Computed values

orthorhombic ordered SnZr0.5Ti0.5O3 (Pmm2, No. 25), uniaxial strain ∥ [010]: +1.5% | r2SCAN | strain energy: 1.258 meV atom⁻¹ | axial stress under uniaxial loading (tensile positive): 2.063 GPa
hexagonal NbMo3N4 (P-6m2, No. 187), under biaxial strain of +1% in the (10-10) plane | PET-OMat-S (machine-learned potential) | strain energy: 4.613 meV atom⁻¹ | average in-plane stress (tensile positive): 6.964 GPa
tetragonal BaTiO3 (P4mm), +1% biaxial strain in the (001) plane, other dimensions held | PW91 | strain energy: 2.960 meV atom⁻¹ | average in-plane stress (tensile positive): 3.585 GPa
rhombohedral Ga7P5As2 (R3m, No. 160), under biaxial strain of +1.5% in the (10-10) plane | revPBE+D3 | strain energy: 4.787 meV atom⁻¹ | average in-plane stress (tensile positive): 2.272 GPa
rock salt SrTe, uniaxial strain ∥ [001]: -1.2% | PBE | strain energy: 1.359 meV atom⁻¹ | axial stress under uniaxial loading (tensile positive): -0.937 GPa
orthorhombic HfZrPdPtSi2 (Pmc21, No. 26), (010)-plane biaxial strain: +1.6%, cell clamped out of plane | PBEsol | strain energy: 10.57 meV atom⁻¹ | average in-plane stress (tensile positive): 6.449 GPa
orthorhombic ordered Ba0.5Sr0.5HfO3 (Amm2, No. 38), under biaxial strain of +2% in the (001) plane | SevenNet-0 (machine-learned potential) | strain energy: 11.07 meV atom⁻¹ | average in-plane stress (tensile positive): 5.933 GPa
HfZrSiGeO8 (I-4m2), +3% uniaxial strain along [110] | PET-OMat-S (machine-learned potential) | strain energy: 4.602 meV atom⁻¹ | axial stress under uniaxial loading (tensile positive): 4.301 GPa
β-Nb3Br8, under biaxial strain of -1% in the (0001) plane | PBE+D3(BJ) | strain energy: 2.176 meV atom⁻¹ | average in-plane stress (tensile positive): -1.300 GPa
tetragonal PdNiGe (P4/nmm, No. 129), under biaxial strain of +1.5% in the (001) plane | MACE-MPA-0 (machine-learned potential) | strain energy: 3.945 meV atom⁻¹ | average in-plane stress (tensile positive): 2.951 GPa
rhombohedral LaBiO3 (R3c, No. 161), uniaxial strain ∥ [0001]: -1% | SevenNet-l3i5+D3(BJ) (machine-learned potential) | strain energy: 0.221 meV atom⁻¹ | axial stress under uniaxial loading (tensile positive): -0.424 GPa
hexagonal TiCo6Ge6 (P6/mmm, No. 191), (11-20)-plane biaxial strain: +2%, cell clamped out of plane | MACE-MPA-0 (machine-learned potential) | strain energy: 13.76 meV atom⁻¹ | average in-plane stress (tensile positive): 7.941 GPa